## W$_{3}$GaSi$_{5}$ (001) (C2, #5)
DFT (r2SCAN) results
surface energy: 2.1 J/m²

## NbMn (111) (Pm$\bar{3}$m, #221), spin-restricted
DFT (r2SCAN) results
surface energy: 3.3 J/m²

## MnAlGe (101) (P4mm, #99)
DFT (r2SCAN) results
surface energy: 1.2 J/m²

## V$_{2}$W (113) (Fmmm, #69)
DFT (r2SCAN) results
surface energy: 3.0 J/m²

## Y$_{2}$BiInS$_{6}$ (101) (Ibca, #73)
DFT (r2SCAN) results
surface energy: 0.5 J/m²

## Ti$_{2}$MnAl (102) (Pmma, #51), spin-restricted
DFT (r2SCAN) results
surface energy: 2.3 J/m²

## La$_{3}$Mo$_{2}$N$_{6}$ (001) (I4/mmm, #139)
DFT (r2SCAN) results
surface energy: 1.1 J/m²

## Gd$_{3}$YO$_{6}$ (12$\bar{3}$2) (R$\bar{3}$, #148)
DFT (r2SCAN) results
surface energy: 1.3 J/m²

## Co$_{5}$Al$_{4}$Si (111) (P4/mmm, #123)
DFT (r2SCAN) results
surface energy: 2.3 J/m²

## Li$_{2}$O (011) (Pnma, #62)
DFT (r2SCAN) results
surface energy: 0.8 J/m²

## ScZnAsS (10$\bar{1}$1) (R3m, #160)
r²SCAN+rVV10 results
surface energy: 1.0 J/m²

## Ti$_{2}$Ni$_{4}$Pd$_{5}$Al (113) (P4/mmm, #123), spin-restricted
DFT (r2SCAN) results
surface energy: 2.0 J/m²